DFT results

Formula  Space group  Case  Theory  Result
hexagonal YCo$_{3}$Ga$_{2}$  P6/mmm  -  the learned potential PET-OMATPES, at its own relaxed structure and not DFT's  mean atomic volume of the MLFF-optimized structure 14.60 Å³ per atom; ML-potential energy of formation for structures optimised with the same potential -0.311 eV/atom; energy relative to competing phases from a machine-learning potential at its own optimized geometries 81 meV per atom
NaNi2Ge2  I-42m  -  DFT (r2SCAN)  cell volume per atom 17.8 Å³ per atom
triclinic La$_{4}$V$_{3}$SiO$_{16}$  P1  -  r2SCAN+U  bulk modulus K 103 GPa
Sc2Pt11Bi4  Amm2  -  DFT (r2SCAN)  bulk modulus K 90 GPa
hexagonal Mn$_{5}$Si$_{3}$B  P6$_{3}$/mcm  -  DFT (r2SCAN)  maximum atomic magnetic moment μ$_{max}$ 2.65 μ_B; μ_0M_s 1.42 T; magnitude of the spin polarisation of the Fermi-level density of states 12 %; FM stabilisation energy against the most favourable competing order 108 meV per magnetic atom
orthorhombic Zn$_{4}$Ta$_{2}$O$_{9}$  Pbcn  (1 0 2) facet  DFT (r2SCAN)  surface energy σ 1.06 J/m^2
tetragonal ZnAl$_{2}$Se$_{4}$  I$\bar{4}$  (1 0 0) facet  r2SCAN+rVV10  surface energy σ 0.70 J/m^2
orthorhombic CuHgPS$_{4}$  Pna2$_{1}$  (1 1 0) facet  DFT (r2SCAN)  surface energy σ 0.17 J/m^2